{"compound": "TmOs2Si2", "space_group": "I4/mmm", "method": "r2SCAN", "300 K resistivity of 8-nm-wide square nanowires calculated with the r²SCAN functional [uOhm cm]": 25.9}